Q: What does r2SCAN molecular dynamics give for the O primary knock-on atom (PKA) in Si₂N₂O (sinoite lattice with c < b < a, 2-fold Si-coordinated site, cell size 200 atoms, temperature 0 K, [-0.39 1 -0.21] knock-on, 48° off the vector to a bonded neighbour, N atom 2.6 Å ahead with a lateral offset of 0.6 Å, one simulation with 22.6 eV transferred to the struck atom)?
A: The time of maximum potential energy is 45.6 fs, the distance of the primary knock-on atom (PKA) from its initial position when the potential energy is highest is 4.17 Å, the minimum N–N distance reached in the cell is 2.44 Å, the shortest N-O interatomic distance in the supercell during the trajectory is 1.71 Å, the shortest N-Si interatomic distance in the supercell during the trajectory is 1.53 Å and the minimum O–O distance reached in the cell is 1.74 Å.

Q: What does r2SCAN molecular dynamics give for the O primary knock-on atom (PKA) in MgO (Fm3̄m) (PKA coordinated by 6 Mg, 184-atom supercell, 0 K, recoil direction [0.63 1 -0.58], 40° from the direction to a bonded neighbor, impact parameter 0.9 Å with the Mg atom 3.5 Å ahead, single trajectory, PKA energy 81 eV)?
A: The time of maximum potential energy is 66.7 fs, the distance of the primary knock-on atom (PKA) from its initial position when the potential energy is highest is 5.75 Å, the minimum Mg–Mg distance reached in the cell is 1.32 Å, the shortest Mg-O interatomic distance in the supercell during the trajectory is 1.05 Å and the minimum O–O distance reached in the cell is 1.25 Å.